DFT results

- TeSe (P1): r2SCAN+rVV10 bulk modulus B 23 GPa
- scandium bismuth telluride Sc₃Bi₂Te (C2/m, no. 12): r2SCAN+rVV10 bulk modulus B 67 GPa
- Fe-Co-Al compound Fe₆CoAl (P4/mmm, no. 123): r2SCAN bulk modulus B 174 GPa
- Ba3CrSe5 (P63/mcm): r2SCAN+U bulk modulus B 39 GPa